Computed values

With r²SCAN+rVV10, we obtain for CoIn2Se4 (I-42m) an occupied Se 4p band center relative to the valence band maximum of -2.39 eV.